Computed values

NdRh2As (Cmcm), (010) face by learned potential, on a structure that it relaxed and DFT didn't → MLIP adsorption energy of CO at the MLIP-relaxed geometry, without DFT relaxation -1.83 eV
Ca3Ag3SiP2 (P-62m), (10-11) face by learned potential, on a structure that it relaxed and DFT didn't → MLIP adsorption energy of CO at the MLIP-relaxed geometry, without DFT relaxation -0.98 eV